Calculated properties

compound & symmetry & case & functional & result \\
\hline
ZrNb$_{2}$O$_{7}$ & Pnna & - & r²SCAN+rVV10 & formation energy -3.2 eV/atom \\
Cs$_{2}$AgI & Fm$\bar{3}$m & (331) slab & DFT (r2SCAN) & surface energy 0.2 J/m2 \\
CsRb$_{2}$NaRu$_{2}$O$_{8}$ & P$\bar{3}$m1 & - & DFT (r2SCAN) & net magnetic moment 0.0 μB/atom \\
Al$_{2}$Ge$_{2}$TeSe & R3m & - & r²SCAN+rVV10 & shear modulus 22 GPa; Young's modulus 54 GPa \\